formula & space group & system & functional & remark & effective mass of electrons [m0] & lab value \\
\hline
CsMgBi & P4/nmm & - & GGA-PBEsol & - & 0.08 & - \\
ScLuO$_3$ & No. 146 & - & GGA-PBEsol & - & 4.34 & - \\
smithsonite (zinc carbonate) & - & +1.5% biaxial strain in the (10-10) plane & GGA-PBEsol & - & 0.67 & - \\
BaSrZr$_2$O$_6$ & No. 123 & +4.5% shear strain between [100] and [001] & GGA-PBEsol & - & 0.49 & - \\
KScSTe & No. 160 & - & LAK & - & 0.74 & - \\
zinc-blende CdTe & F-43m & - & GGA-PBE & - & 0.05 & electron mass = 0.092 m_e (bare mass, polaron effect removed, cyclotron resonance) \\
tetragonal calcium titanium oxide perovskite & - & - & GGA-PBE & doubtful & 0.78 & - \\
AgLiTa2O6 & R3 & - & GGA-PBEsol & - & 0.86 & - \\